{"compound": "blue gold (AuIn2)", "system": "-1.5% biaxial strain in the (110) plane", "method": "r2SCAN", "remark": "doubtful", "ΔE vs. the undeformed cell [meV/atom]": 1.459}
{"compound": "MnCo2Pt8", "space_group": "C2/m, monoclinic", "system": "-3% biaxial strain in the (100) plane", "method": "PET-OMat-S (machine-learned potential)", "ΔE vs. the undeformed cell [meV/atom]": 22.31, "mean biaxial stress (tension positive) [GPa]": -8.509}
{"compound": "CaMn2P2", "space_group": "I4/mmm", "system": "-1% biaxial strain in the (001) plane", "method": "PBEsol", "ΔE vs. the undeformed cell [meV/atom]": 2.593, "mean biaxial stress (tension positive) [GPa]": -2.651}
{"compound": "CoNi5Cu4", "space_group": "P4/mmm, tetragonal", "system": "-2.4% uniaxial strain along [100]", "method": "EAM (force field)", "ΔE vs. the undeformed cell [meV/atom]": 4.685, "uniaxial stress σ (positive in tension) [GPa]": -5.763}
{"compound": "SnSi7C2Ge6", "space_group": "R3m, rhombohedral", "system": "+1.6% biaxial strain in the (0001) plane", "method": "r2SCAN", "ΔE vs. the undeformed cell [meV/atom]": 6.355, "mean biaxial stress (tension positive) [GPa]": 3.307}
{"compound": "BaCu2O3", "space_group": "Cmmm, orthorhombic", "system": "+0.5% biaxial strain in the (001) plane", "method": "SevenNet-0 (machine-learned potential)", "ΔE vs. the undeformed cell [meV/atom]": 0.725, "mean biaxial stress (tension positive) [GPa]": 1.490}
{"compound": "KBa2BiO5", "space_group": "Immm, orthorhombic", "system": "-0.5% biaxial strain in the (010) plane", "method": "MACE-MPA-0 (machine-learned potential)", "ΔE vs. the undeformed cell [meV/atom]": 0.456, "mean biaxial stress (tension positive) [GPa]": -0.739}
{"compound": "Ba3Sr5Ti8O24", "space_group": "P4/mmm", "system": "+1.5% biaxial strain in the (110) plane", "method": "PBEsol", "ΔE vs. the undeformed cell [meV/atom]": 5.685, "mean biaxial stress (tension positive) [GPa]": 5.222}